First-principles data

Si2H6/wz-ZnO(10-10), hydroxylated (terminal OH: 3.0 nm⁻², bridging OH: 3.0 nm⁻², H2O: 3.0 nm⁻²), 0.75 intact molecules per nm² by r2SCAN+rVV10 => ΔE_vac on adsorption 0.00 eV
SOCl2 adsorbed on clean Si(100)-(2×2), primitive cell, buckled dimers, 0.85 intact molecules per nm² by r2SCAN+rVV10 (remark: at best metastable, as a reacted form is lower in r2SCAN+rVV10; a bond of the surface opens) => ΔE_vac on adsorption -0.06 eV
C2H2 adsorbed on the fluorinated α-Al2O3(0001) surface with a bridging F density of 15.3 nm⁻², 0.73 intact molecules per nm² by r2SCAN+rVV10 => ΔE_vac on adsorption -0.02 eV
C2H2 adsorbed on amorphous SiO2 with 4.1 OH per nm², coverage 0.69 per nm², intact by r2SCAN+rVV10 (remark: one small patch, and a learned potential made the glass; the surface is metastable, as it has a lower form; at best metastable, as a reacted form is lower in r2SCAN+rVV10) => ΔE_vac on adsorption -0.01 eV